## Ca3Mg7Ag4 [C2/m]
r2SCAN results
number of 4d electrons per silver atom in filled states: 9.9
EF-referenced center of mass of the occupied Ag 4d partial DOS: -5.29 eV

## AgMoO₄Rb [P2₁/m]
r2SCAN results
number of 2p electrons per oxygen atom in filled states: 4.8
band center ε_2p − E_VBM of occupied O states: -2.85 eV

## BaBi₂O₆ [Fddd]
r2SCAN results
number of 5p electrons per barium atom in filled states: 5.9
band center ε_5p − E_VBM of occupied Ba states: -9.84 eV
number of 6s electrons per bismuth atom in filled states: 1.0
band center ε_6s − E_VBM of occupied Bi states: -8.33 eV
number of 6p electrons per bismuth atom in filled states: 1.1
band center ε_6p − E_VBM of occupied Bi states: -3.44 eV

## Ba₂GaPd₄Sn₃ [P-4m2]
r2SCAN results
number of 5p electrons per barium atom in filled states: 6.0
EF-referenced center of mass of the occupied Ba 5p partial DOS: -13.44 eV
number of 4d electrons per palladium atom in filled states: 9.4
EF-referenced center of mass of the occupied Pd 4d partial DOS: -3.13 eV
number of 4s electrons per gallium atom in filled states: 1.4
EF-referenced center of mass of the occupied Ga 4s partial DOS: -5.91 eV

## Mn2GaN [C2/m]
r2SCAN results
number of 2p electrons per nitrogen atom in filled states: 4.3
EF-referenced center of mass of the occupied N 2p partial DOS: -5.86 eV

## C₁₀H₁₄N₈NiO₂ [C2/m]
r2SCAN+rVV10 results
number of 2p electrons per nitrogen atom in filled states: 3.6
band center ε_2p − E_VBM of occupied N states: -4.22 eV
number of 1s electrons per hydrogen atom in filled states: 0.7
band center ε_1s − E_VBM of occupied H states: -5.60 eV

## Ge₄Ni₄Sc₂Y [Immm]
r2SCAN results
number of 4s electrons per germanium atom in filled states: 1.4
EF-referenced center of mass of the occupied Ge 4s partial DOS: -9.25 eV
number of 4p electrons per germanium atom in filled states: 3.2
EF-referenced center of mass of the occupied Ge 4p partial DOS: -3.29 eV

## Sr3In(BO3)3 [R-3]
r2SCAN results
number of 2p electrons per oxygen atom in filled states: 5.0
band center ε_2p − E_VBM of occupied O states: -2.34 eV